DFT results

rVV10 predicts that Hf3PtSe8 (space group C2/m) has a G_VRH of 17.90 GPa, an E_VRH of 45.73 GPa and a Poisson's ratio from the Hill-averaged bulk and shear moduli of 0.278. EAM (force field) gives NiAg8 (space group I4/mmm) a G_VRH of 35.10 GPa, an E_VRH of 95.31 GPa, a single-crystal elastic constant C11 of 168.8 GPa, a single-crystal elastic constant C12 of 65.86 GPa, a single-crystal elastic constant C13 of 99.32 GPa and a single-crystal elastic constant C33 of 137.5 GPa. SevenNet-l3i5 (machine-learned potential) gives Y2ZnAl (space group P4/mmm) a G_VRH of 21.27 GPa, an E_VRH of 57.42 GPa, a single-crystal elastic constant C11 of 77.44 GPa, a single-crystal elastic constant C12 of 53.78 GPa, a single-crystal elastic constant C13 of 58.34 GPa and a single-crystal elastic constant C33 of 78.70 GPa. PBEsol gives Zr2TaSi2 (space group P4/mbm) a G_VRH of 114.9 GPa, an E_VRH of 280.9 GPa, a single-crystal elastic constant C11 of 337.0 GPa, a single-crystal elastic constant C12 of 88.30 GPa, a single-crystal elastic constant C13 of 108.8 GPa and a single-crystal elastic constant C33 of 242.0 GPa. PET-OMat-S (machine-learned potential) gives Cu2HgGeTe2S2 (space group Fmm2) a G_VRH of 19.89 GPa, an E_VRH of 52.88 GPa, a maximum zone-centre vibrational frequency of the computational cell of 297.7 cm⁻¹, an E_mix (ref. Cu2HgGeS4 and Cu2HgGeTe4, both I-42m) of 41.86 meV per atom, a Poisson's ratio from the Hill-averaged bulk and shear moduli of 0.329 and a polycrystalline longitudinal elastic wave velocity vl of 3.606 km/s. PBEsol gives LaAlS3 (space group R-3c) (remark: doubtful: the cell is unstable against strain in DFT) a G_VRH of 17.07 GPa, an E_VRH of 48.11 GPa, a single-crystal elastic constant C11 of 137.7 GPa, a single-crystal elastic constant C12 of 83.82 GPa, a single-crystal elastic constant C13 of 58.07 GPa and a single-crystal elastic constant C33 of 125.1 GPa. Stillinger-Weber (force field) gives CdHg5S2Se4 (space group P1) a G_VRH of 22.47 GPa, an E_VRH of 59.51 GPa, a maximum zone-centre vibrational frequency of the computational cell of 344.2 cm⁻¹, an E_mix (ref. Cd3SSe2 and Hg3SSe2, both Cc) of 0.928 meV per atom, a Poisson's ratio from the Hill-averaged bulk and shear moduli of 0.324 and a polycrystalline longitudinal elastic wave velocity vl of 3.357 km/s. PET-MAD-S 1.6 (machine-learned potential) predicts that Ba4Sn2SiGe9 (space group Cm) has a G_VRH of 22.37 GPa, an E_VRH of 54.72 GPa, a maximum zone-centre vibrational frequency of the computational cell of 283.8 cm⁻¹, an E_mix (ref. Ba4Sn3Ge9 and Ba4Si3Ge9, both Cm) of -0.189 meV per atom, a Poisson's ratio from the Hill-averaged bulk and shear moduli of 0.223 and a polycrystalline longitudinal elastic wave velocity vl of 3.297 km/s.